Computed values

formula, space group, system, method, result
cadmium zinc selenide Cd3ZnSe4, P-43m, -, "the study of doping limits (r2SCAN, against HSE06's band edges)", n-type Fermi-level limit below EC -0.81 eV; p-type pinning energy relative to the VBM -0.15 eV
CdZn2Te3, Cc, -, r²SCAN, computed bandgap energy 1.51 eV
RbNa5Bi2 intermetallic, Immm, -, r2SCAN+rVV10, D_calc 3.34 g cm⁻³; signed distance to the hull of all other phases (positive above) 61 meV/atom; cohesive energy per atom 1.89 eV per atom; DOS(EF) 0.01 per eV per atom
ScPt2In intermetallic, Fm-3m, -, r²SCAN, net spin moment 0.00 μ_B/atom
sodium lithium nickel oxide Na2LiNi3O6, P-1, -, r2SCAN+U+rVV10, compression modulus 134 GPa
rhodium aluminum germanide RhAlGe, P21/m, (100) slab, r²SCAN, γ_surf 0.74 J m⁻²
Ta3N5, Cmcm, -, r²SCAN, acceptor ionisation energy in the hydrogen-like model 5.5 meV; orbit radius of an acceptor-bound hole in the hydrogenic model 32.1 Å; hydrogenic donor ionization energy ED 6.0 meV; orbit radius of a donor electron in the hydrogenic model 27.3 Å; static dielectric constant for point-charge screening 41.7
scandium aluminum boride Sc3Al2B2, Cmmm, -, r²SCAN, D_calc 3.31 g cm⁻³; signed distance to the hull of all other phases (positive above) 25 meV/atom; cohesive energy per atom 5.16 eV per atom; DOS(EF) 0.30 per eV per atom